{"compound": "HfZrO4", "space_group": "Pc, No. 7", "system": "tungsten on the hafnium site (W_Hf), polar orthorhombic phase, Hf and Zr in alternate (001) planes, charge +2", "method": "r²SCAN", "remark": "such values missed their lab check, which had only other elements", "zirconium 3d initial-state core-level shift (CLS) in binding energy with respect to the pristine crystal, for the one atom with the lower value among 2 inequivalent types 3.4 Å from the center of the defect [eV]": 0.31, "initial-state Zr 3d core-level shift (CLS, binding-energy scale) from pristine bulk for one atom in the shell 3.4 Å from the defect center, higher in value of the shell's 2 site classes [eV]": 0.37, "Zr 3d binding-energy shift from the defect-free crystal in the initial-state approximation (average of 2 atoms 3.5 Å from the defect center) [eV]": 0.30, "Zr 3d binding energy shift relative to defect-free bulk in the initial-state approximation (single atom 3.7 Å from the defect centre) [eV]": 0.46}
{"compound": "diamond cubic Si", "space_group": "Fd-3m", "system": "As on Si's site next to Zn on Si's site, charge +1, spin 1, about C3v symmetry, nucleus: Si with 4 Si at 2.33 to 2.36 Å, 3.86 Å from the atom with the most spin, mean of 3 alike", "method": "HSE", "remark": "the ground state is unsure; probably depends on the cell's size; the isotropic part lacks core polarization", "²⁹Si A-tensor principal component of least magnitude [MHz]": 1.32, "median-magnitude eigenvalue of A(²⁹Si) [MHz]": 3.43, "largest-magnitude principal value of the ²⁹Si hyperfine tensor [MHz]": 4.38}
{"compound": "B33 ZrAl", "system": "axes a < c < b", "method": "RPBE + Boltzmann transport with electron-phonon scattering", "remark": "the same calculation in r2SCAN missed its lab check", "a-axis phonon-limited resistivity at 295 K [μΩ cm]": 21.1, "phonon-limited electrical resistivity along b at 295 K [μΩ cm]": 55.6, "phonon-limited electrical resistivity along c at 295 K [μΩ cm]": 46.8, "phonon-limited ρ (295 K, from direction-averaged σ) [μΩ cm]": 34.6, "electron mean free path λ at 295 K, from the ρλ product and the phonon-limited resistivity [nm]": 3.99}
{"compound": "O-covered Ir(111) (0.25 ML, fcc sites, 2×2)", "system": "N atom (bonded to 3 F, and to Ir of the surface) of intact adsorbed NF3, coverage 0.98 per nm²", "method": "r2SCAN ΔSCF on r2SCAN+rVV10 geometries", "remark": "not checked against measurements; at best metastable, as a reacted form is lower", "ΔBE(N 1s) vs. N bonded to 3 F in gas-phase NF3, after adding the work function Φ of the adsorbate-free surface [eV]": -3.24, "N 1s binding-energy shift excluding final-state relaxation, with the pre-adsorption surface work function added (reference: N bonded to 3 F in gas-phase NF3) [eV]": 2.02, "relaxation contribution to the N 1s chemical shift relative to N bonded to 3 F in the free NF3 molecule, after addition of the adsorbate-free substrate's work function [eV]": -5.26}
{"compound": "pair of neutral H and Ca atoms in vacuum", "system": "lowest electronic state found, classical scattering by the repulsive part of the potential, by centre-of-mass energy", "method": "scalar-relativistic MP2", "remark": "not checked against measurements; less sure, as one determinant describes the pair poorly", "elastic momentum-transfer cross section Qm at 100 eV [Å²]": 0.841, "elastic momentum-transfer cross section Qm at 300 eV [Å²]": 0.353, "elastic momentum-transfer cross section Qm at 1000 eV [Å²]": 0.102, "elastic momentum-transfer cross section Qm at 3000 eV [Å²]": 0.0267}
{"compound": "Cl/Ge(111) at a coverage of one Cl on every top-layer Ge atom", "system": "etch step (*Ge)3GeCl + NH3(g) → (*Ge)3Ge(NH2) + HCl(g) (NH3 replacing Cl), 1.25 nm² cell", "method": "RPBE//r2SCAN+rVV10", "remark": "not checked against measurements; other bonds change too", "overall reaction energy (isolated reactants to isolated products) [eV]": 0.58, "reaction energy from separated reactants to adsorbed products [eV]": 0.56, "desorption energy of the gas-phase product [eV]": 0.02}
{"compound": "the reaction CH2CO* → CH2* + CO* on Ru(10-11)", "method": "rev-vdW-DF2", "remark": "this method missed its lab check; the saddle is mainly another motion than the bond's breaking", "activation energy from the adsorbed reactant [eV]": 0.89, "transition-state energy relative to the gas-phase reactant [eV]": -1.69}
{"compound": "gas-phase dissociation Mo(cod)⁺ → Mo + cod⁺", "system": "cod: 1,5-cyclooctadiene", "method": "ωB97M-V//ωB97X-D3(BJ)", "remark": "not checked against measurements; a ground state's spin is unsure", "dissociation energy at 0 K [eV]": 4.04}